crystal  symmetry  method  remark  formation energy referenced to the I41/a phases of YNbO₄ and YVO₄ [meV/atom]
Y2NbVO8  I-4  GGA-PBEsol  doubtful: the cell and its end members may not have kept one structure  6.786